Calculated properties

compound, symmetry, system, functional, result, measured
Ba₂PCl, R3̄m, "sulfur substituting for chlorine (SCl), 1 in 7", PBEsol, cell parameter a 4.566 Å; c-axis length 22.39 Å; average nearest-neighbor distance at the 6-coordinate dopant site 3.219 Å; volumetric strain based on volume per atom -0.692 %, -
InSc₃YN₅(010) surface, Imm2, 6.9 Å film, MACE-MPA-0 (machine-learned potential), surface energy per unit area 1.10 J/m², -
AlInYN₃, P3m1, "neutral aluminum self-interstitial (Alᵢ), 24-atom cell", LDA, calculated largest eigenvalue gap in the neighborhood of the Fermi level 0.888 eV; calculated gap between the highest occupied and lowest unoccupied levels 0.000 eV, -
rock-salt CsCl, Fm-3m, "(001) surface, 13.8 Å film", PBEsol+D3(BJ), ionization energy 5.78 eV, CsCl (Pm-3m): ionisation energy = 7.71 eV (photoelectric threshold)